Calculated properties

DFT (r2SCAN) gives ScInSn [Cmcm] a reflectivity at 450 nm of 57 %, a reflectivity at 550 nm of 58 %, a reflectivity at 633 nm of 60 % and a reflectivity at 650 nm of 60 %.
DFT (r2SCAN) gives SrScMg2 [P4/mmm] a reflectivity at 450 nm of 54 %, a reflectivity at 550 nm of 50 %, a reflectivity at 633 nm of 50 % and a reflectivity at 650 nm of 51 %.
DFT (r2SCAN) predicts that Sc3Ni2Ag3 [P-62m] has a reflectivity at 450 nm of 46 %, a reflectivity at 550 nm of 52 %, a reflectivity at 633 nm of 57 % and a reflectivity at 650 nm of 59 %.
DFT (r2SCAN) gives SrIrIn2Ga2 [Pmma] a reflectivity at 450 nm of 59 %, a reflectivity at 550 nm of 60 %, a reflectivity at 633 nm of 56 % and a reflectivity at 650 nm of 56 %.
DFT (r2SCAN) gives CaTi₂Al₂₀ [Fd3̄m] a reflectivity at 450 nm of 70 %, a reflectivity at 550 nm of 71 %, a reflectivity at 633 nm of 73 % and a reflectivity at 650 nm of 73 %.
DFT (r2SCAN) predicts that SrCa₂YRh [P4/mmm] has a reflectivity at 450 nm of 54 %, a reflectivity at 550 nm of 53 %, a reflectivity at 633 nm of 53 % and a reflectivity at 650 nm of 52 %.
DFT (r2SCAN) predicts that LaMgAl [P6₃mc] has a reflectivity at 450 nm of 58 %, a reflectivity at 550 nm of 60 %, a reflectivity at 633 nm of 51 % and a reflectivity at 650 nm of 51 %.
DFT (r2SCAN) predicts that ScHfRu₂ [P4/mmm] has a reflectivity at 450 nm of 42 %, a reflectivity at 550 nm of 47 %, a reflectivity at 633 nm of 50 % and a reflectivity at 650 nm of 50 %.
DFT (r2SCAN) predicts that MgZn₂Ga₂ [I4/mmm] has a reflectivity at 450 nm of 77 %, a reflectivity at 550 nm of 73 %, a reflectivity at 633 nm of 69 % and a reflectivity at 650 nm of 69 %.
DFT (r2SCAN) predicts that ScMnRhPd [F-43m] has a reflectivity at 450 nm of 40 %, a reflectivity at 550 nm of 44 %, a reflectivity at 633 nm of 54 % and a reflectivity at 650 nm of 56 %.
DFT (r2SCAN) gives Ag₄OF₂ [I4/mmm] a reflectivity at 450 nm of 23 %, a reflectivity at 550 nm of 22 %, a reflectivity at 633 nm of 21 % and a reflectivity at 650 nm of 22 %.
DFT (r2SCAN) predicts that Y₂Ti₂Ge₂N [I4/mmm] has a reflectivity at 450 nm of 43 %, a reflectivity at 550 nm of 48 %, a reflectivity at 633 nm of 46 % and a reflectivity at 650 nm of 46 %.